At the Boltzmann equation in r2SCAN+U level, MgNiO$_{2}$ in P4/nmm (remark: without scattering by spins) shows a lattice thermal conductivity anisotropy κ$_{max}$/κ$_{min}$ at room temperature (r2SCAN+U, BTE) of 1.55, a κ$_{lat}$ along the lowest-conductivity axis (T = 300 K, BTE, r²SCAN+U) of 22.82 W/(m·K) and a κ$_{l}$,avg at room temperature from r²SCAN+U of 31.2 W/(m·K).
According to Boltzmann equation in r2SCAN+U, Mg$_{2}$NiO$_{3}$ in C2/m (remark: without scattering by spins) has a lattice thermal conductivity anisotropy κ$_{max}$/κ$_{min}$ at room temperature (r2SCAN+U, BTE) of 1.20, a κ$_{lat}$ along the lowest-conductivity axis (T = 300 K, BTE, r²SCAN+U) of 22.61 W/(m·K) and a κ$_{l}$,avg at room temperature from r²SCAN+U of 24.24 W/(m·K).
According to Boltzmann equation in r2SCAN+U, CaCuPt2O6 in C2/m (remark: without scattering by spins) has a lattice thermal conductivity anisotropy κ$_{max}$/κ$_{min}$ at room temperature (r2SCAN+U, BTE) of 4.33, a κ$_{lat}$ along the lowest-conductivity axis (T = 300 K, BTE, r²SCAN+U) of 9.33 W/(m·K) and a κ$_{l}$,avg at room temperature from r²SCAN+U of 22.4 W/(m·K).
At the Boltzmann equation in r2SCAN+U level, infinite-layer CaCuO$_{2}$ (remark: without scattering by spins) shows a lattice thermal conductivity anisotropy κ$_{max}$/κ$_{min}$ at room temperature (r2SCAN+U, BTE) of 1.49, a κ$_{lat}$ along the lowest-conductivity axis (T = 300 K, BTE, r²SCAN+U) of 7.58 W/(m·K) and a κ$_{l}$,avg at room temperature from r²SCAN+U of 10.06 W/(m·K).